Zr4C3O (space group Cmmm) | r²SCAN+rVV10 | D(E) averaged from about 0.4 eV below to about 0.4 eV above EF: 0.242 states/eV per atom
HfSn2S6 (space group P-31m), sheet, 3 layers | HSE06+D3 | cleavage energy Ecl: 0.22 J m⁻²
Rh3Bi2Se2 (space group C2/m), Cl substituting for Se, 1 in 8 | vdW-DF3-opt1 (remark: doubtful: it includes the strain energy of another functional's geometry) | substitution energy E_sub: 0.00 eV
rhombohedral Pd3Se2(0001) surface (space group R32, #155), 7.8 Å slab | DFT-PBEsol | mean nearest-neighbor separation: 2.477 Å | vertical distance between the film's topmost and bottommost nuclei: 6.468 Å | shortest interatomic distance: 2.429 Å
trigonal BaMgZn2Ga2 (space group P-3m1, #164), Al incorporated on the Zn sublattice (Al_Zn), 1/18 substitution | DFT-r2SCAN | D(E) averaged from about 0.4 eV below to about 0.4 eV above EF: 0.412 states/eV per atom
hexagonal ZrPdAg(11-20) surface (space group P6_3/mmc, #194), 7.1 Å slab | DFT-HSE06 | calculated bandgap: 0.00 eV
orthorhombic Mo2WPt6Ni3 (space group Cmmm, #65) | r²SCAN+rVV10 | mean atomic volume: 13.9 Å3/atom
Rh2AgSe4 (space group I41/amd), neutral Rh interstitial, 28-atom cell, from the pure elements | DFT-PBEsol | E_f: 0.98 eV
trigonal Ga6PSb5 (space group P3m1, #156), neutral Sb self-interstitial (Sb_i), 36-atom host supercell, chemical potentials taken from the elemental phases | DFT-PBEsol | E_f: 1.38 eV
Ti2AlSn (space group P4/mmm), neutral Xe interstitial, 32-atom cell | DFT-PBEsol | D(E) averaged from about 0.4 eV below to about 0.4 eV above EF: 0.769 states/eV per atom
FrMnBr3 (space group P63/mmc), Cl substituting for Br, 1 in 18 | DFT-HSE06 (remark: not the ground state) | calculated widest band gap in the vicinity of the Fermi level: 3.949 eV | calculated occupied-unoccupied gap: 3.949 eV | total magnetic moment per cell: 30 Bohr magnetons | highest spin moment of any atom: 4.658 Bohr magnetons
monoclinic La4N2O3 (space group C2/m, #12) | vdW-DF | calculated widest band gap in the vicinity of the Fermi level: 1.739 eV | calculated occupied-unoccupied gap: 1.739 eV
tetragonal ZrNi2Si2 (space group I4/mmm, #139), vanadium incorporated on the Zr sublattice, 1/5 substitution | DFT-r2SCAN | D(E) averaged from about 0.4 eV below to about 0.4 eV above EF: 0.573 states/eV per atom | spin polarization ratio near the Fermi energy: 0.65 % | total magnetic moment per cell: 1.341 Bohr magnetons | highest spin moment of any atom: 2.062 Bohr magnetons
SiGe (space group R3), Co substituting for Si (site 3 of 4), 1 in 24 | DFT-PBEsol (remark: doubtful: the moment doesn't fit the electron count, so bands are partly filled on this k-mesh) | calculated occupied-unoccupied gap: 0.000 eV
orthorhombic BaAu2SnS4(010) surface (space group I222, #23), 3.8 Å slab | DFT-r2SCAN | electron affinity: 3.70 eV
tetragonal MnNi4Ge6 (space group I-42m, #121) | DFT (LDA) (remark: doubtful: it includes the strain energy of another functional's geometry) | enthalpy of formation: -0.09 eV per atom